| formula | symmetry | system | functional | remark | result |
|---|---|---|---|---|---|
| SiO2(101) surface (α-cristobalite) bearing 4.9 OH/nm² as single silanols | - | reaction O-Hf(OiPr)3* + H2O → O-Hf(OH)(OiPr)2* + iPrOH (co-reactant's ligand exchange; following O-H* + Hf(OiPr)4 → O-Hf(OiPr)3* + iPrOH; the grafted Hf is bonded to one O and one OH of the surface), 1.63 nm² surface cell | ωB97M-V//r²SCAN+rVV10 | not checked against measurements; the reference surface relaxed to a lower form | adsorption energy before reaction (negative if bound) -0.87 eV; reaction energy (from the separated reactants to the separated products) 0.20 eV; reaction energy (from the separated reactants to the adsorbed products, before desorption) -0.73 eV; desorption energy of the gaseous product 0.92 eV |
| molecular O2 trapped interstitially in an amorphous In/Ga/Zn oxide, In:Ga:Zn = 2:1:2 | - | - | hybrid DFT (HSE06) | a learned potential made the glass; not checked against measurements, and a related check on crystals missed | standard deviation over sites beside voids of the effective correlation energy U 0.17 eV |
| Sn_Se in free-standing puckered monolayer SnSe | - | - | r²SCAN+rVV10 + spin-orbit coupling | one charge is never the lowest in HSE06 (negative U); an unsure charge correction; such values missed their lab check | transition level above valence band (+2/+1) 0.03 eV; transition level below conduction band (+2/+1) 1.27 eV; transition level relative to the vacuum level (+2/+1) -4.62 eV |
| asymmetric 71° grain boundary (0 -1 1)/(2 -3 1) in δ-Ni2Si | - | - | DFT (r2SCAN) | - | excess volume per area 0.10 Å; shortest Si-Si distance 2.49 Å; shortest Si-Ni distance 2.20 Å; shortest Ni-Ni distance 2.41 Å |
| AlRe2 | I4/mmm, #139 | Al-on-Re antisite defect | r²SCAN + dilute-defect thermodynamics | not checked against measurements | effective formation energy at low temperature (stoichiometric crystal) 1.37 eV |
| filled β-Mn-type Pt2Mo3N | - | r2SCAN lattice parameters and atomic positions | r²SCAN + Boltzmann transport with a constant mean free path | this method missed its lab check; the bands' parts of the mean Hall coefficient nearly cancel, so unequal scattering could change even its sign | ordinary weak-field Hall coefficient at 295 K (negative if electron-like) -2.72 ×10⁻¹⁰ m³/C |
| amorphous hydrogenated silicon with 10 at.% hydrogen content (simulated as H12Si108) | - | reaction Si-H + H2O → Si-OH + H2 of one molecule with one Si-H bond, at one 1.49 Å bond picked as typical, with the attacked Si bonded to H at 1.49, H at 1.49, Si at 2.34 and Si at 2.36 Å, and the leaving H to 1 Si | transition-state theory on r²SCAN+rVV10 | not checked against measurements; a learned potential made the glass; may be several orders of magnitude too high; no tunnelling or back reaction | log10 of the rate constant in s⁻¹ (once the molecule is beside the bond, 25 °C) -1.4 |
| aqueous Si-O scission with the H3PO4/H3O⁺ pair as the etchant (Si(OH)3-OSiH3 cluster for SiO2) | - | 3 additional explicit water molecules, 1 M preassociated etchant, associative pathway | LC-ωPBE-D3(BJ)/SMD//B3LYP-D4 | this method missed its lab check; a lower path may exist | Gibbs energy barrier at 25 °C (largest rise from the reactants or any minimum reached first) 63.8 kJ/mol; log10 of the Eyring rate per bond in s⁻¹ (25 °C, 1 mol/L of preassociated etchant) 1.6 |
| cation-deficient wurtzite Al0.67Sc0.33N with 4.17% of cation sites vacant to compensate Si on 12.5% of cation sites | - | zero stress, one Al24Sc16Si6N48 special quasirandom structure (SQS), single-domain | hybrid DFT (HSE06) | the same calculation in r2SCAN+rVV10 missed its lab check | piezoelectric constant d33 15.4 pm/V; piezoelectric constant d31 -5.3 pm/V; piezoelectric constant d15 -2.7 pm/V; piezoelectric constant d33,f of a clamped film (along c) 9.77 pm/V |
| non-crystalline In–Ga–Zn oxide with [In]:[Ga]:[Zn] = 10:1:1 | - | In atom (bonded to 6 O; 2.66 Å from the defect) at an O vacancy holding two H (charge +2; as one H on metal and a hydroxyl; the missing O was bonded to 3 In; nearest metals In at 1.8 Å, In at 2.3 Å, In at 2.3 Å, In at 3.2 Å and In at 3.6 Å) | LAK on r²SCAN geometries | such values missed their lab check, which had only other elements; a learned potential made the glass | quadrupole coupling C_Q of ¹¹⁵In 153 MHz |
| reaction Al(CH3CH(CH2)CH3)(N(CH3)2)* → Al(N(CH3)2)* + CH3CH(CH2)CH3* on Al-terminated Al3Ti(110) | - | - | rev-vdW-DF2 | this method puts whole depositions too far uphill | reaction energy (each species adsorbed separately) 0.94 eV |
| amorphous In-Ga mixed oxide with a molar In-to-Ga ratio of 3:1 | - | In atom (bonded to 5 O; to 6 O without the defect; 2.40 Å from the defect) at an O vacancy (charge +2; the missing O was bonded to 3 In; nearest metals In at 2.3 Å, In at 2.4 Å, In at 2.5 Å, In at 2.8 Å and Ga at 3.7 Å) | HSE06 on r²SCAN geometries | such values missed their lab check, which had only other elements; a learned potential made the glass | quadrupole coupling C_Q of ¹¹⁵In 257 MHz |
| wurtzite ZnO | P63mc | Ni on Zn's site, charge +1, spin 3/2, about C3v symmetry, nucleus: Ni with 4 O at 1.86 to 1.87 Å, part of the defect and with the most spin | DD-PBE0 on HSE06 geometries | transition-metal guests' couplings missed their lab check; the orbital term is left out, and may be large | axial ⁶¹Ni hyperfine coupling b (A∥ = a + 2b) 1.56 MHz |
| gas-phase dissociative ionization e⁻ + BH(OtBu) → B(OtBu)⁺ (as loosely held pieces) + H + 2 e⁻ | - | - | PBE0-D3(BJ)//ωB97X-D3(BJ) | not checked against measurements | thermochemical threshold energy at 0 K 10.49 eV |
| underdense amorphous InGaZnO4 of density 5.24 g/cm³ | - | O atom (neighbours Ga at 1.89 Å (which has 4 O), In at 2.07 Å (5 O), In at 2.26 Å (4 O); 3.91 Å from the defect) at an O vacancy holding one H (charge 0; as H on metal; the missing O was bonded to 2 In and 2 Zn; nearest metals In at 2.1 Å, Zn at 2.4 Å, In at 2.4 Å, Zn at 2.6 Å and Ga at 4.1 Å) | DFT (r2SCAN) | not checked against measurements; a learned potential made the glass; this form is never the stable one in HSE06 | isotropic ¹⁷O hyperfine coupling -64.0 MHz; principal ¹⁷O hyperfine value (smallest in size) -52.6 MHz; principal ¹⁷O hyperfine value (middle in size) -52.9 MHz; principal ¹⁷O hyperfine value (largest in size) -86.6 MHz |
| clean Si(001)-2×1, strained by +3.0% in its plane | - | reaction Ga (adatom) + Si (top layer) → Ga (top layer) + Si (adatom) (incorporation of an adatom), 2.51 nm² cell | r²SCAN+rVV10 | a bare dimer is flat rather than buckled in some state; on this stretched face a flat dimer may be lower | mean length of the Ga atom's bonds to the host (in the top layer) 2.42 Å |
| NH2 adsorbed on Ni(111) | - | - | rev-vdW-DF2 | - | net Bader charge on the adsorbate -0.33 e; work function change on adsorption (one adsorbate per 0.85 nm²) -0.54 eV; highest harmonic wavenumber of the adsorbate 3402 cm-1 |
| reaction Cu(hfac)2* → Cu(hfac)* + hfac* on Cu(111) | - | hfac: hexafluoroacetylacetonate | RPBE//rev-vdW-DF2 | - | energy of the transition state relative to the gas-phase reactant 0.47 eV |
| amorphous In-Zn mixed oxide with a molar In-to-Zn ratio of 1:5 | - | O atom (bonded to 4 Zn; 2.62 Å from the defect) at an O vacancy (charge +2; the missing O was bonded to 4 Zn; nearest metals Zn at 1.9 Å, Zn at 2.0 Å, Zn at 2.1 Å, Zn at 2.5 Å and Zn at 2.9 Å) | LAK on r²SCAN geometries | such values missed their lab check; a learned potential made the glass | quadrupole coupling C_Q of ¹⁷O -1.74 MHz |
| hydroxylated monoclinic ZrO2(-111), with 4.5 bridging OH per nm², carrying the product of Mo(CO)6 → Mo(CO)5* + CO | - | reaction Mo(CO)5* + H2 → Mo(CO)5(H2) (which leaves the surface), surface cell area 1.33 nm², p = 10 Pa | transition-state theory on r²SCAN+rVV10 | not checked against measurements | Arrhenius activation energy of the reaction from the adsorbed state (250 °C) 0.97 eV; log10 of the prefactor of the reaction from the adsorbed state in s⁻¹ (250 °C) 12.5; log10 of the rate constant of the reaction from the adsorbed state in s⁻¹ (250 °C) 3.1; log10 of the reverse rate constant in s⁻¹ (250 °C) 10.2; Arrhenius activation energy of desorption of the gaseous product (250 °C) 0.62 eV; log10 of the prefactor of desorption of the gaseous product in s⁻¹ (250 °C) 18.2 |
| gas-phase electron-impact dissociative ionization WH2F3 + e⁻ → F⁺ + WH2F2 + 2e⁻ | - | - | B2GP-PLYP-D3(BJ)//ωB97X-D3(BJ) | not checked against measurements; a ground state's spin is unsure | thermochemical threshold energy at 0 K 22.13 eV |
| bond cleavage step SiClN(C(CH3)(NCH3))(CH3)* → SiN(C(CH3)(NCH3))(CH3)* + Cl* on the Si termination of IrSi(011) in the b < a < c setting | - | - | RPBE//rev-vdW-DF2 | the saddle has no imaginary mode on a rigid slab | activation barrier from the adsorbed reactant 0.52 eV |
| oxygen vacancy near the a-HfO2/a-In3GaZn2O8 interface | - | 6.6 Å from interface 2 in a-In3GaZn2O8, coordinated by 1 Ga, 1 In and 1 Zn | hybrid DFT (HSE06) | one site in one model; the defect moves or rebonds away from this site; this method missed its lab check | isotropic Ga-69 hyperfine coupling of the atom with the most spin (charge state +1) 1370.9 MHz |
| disilicon dinitride oxide | Cmc21, #36 | oxygen–silicon divacancy, charge 0, spin 1, about C1 symmetry, nucleus: Si with 1 O at 1.62 Å and 3 N at 1.70 to 1.74 Å, 3.4 Å from the atom with the most spin | r²SCAN on HSE06 geometries | the ground state is unsure | net spin on the atom (in its Voronoi cell) 0.000 electrons |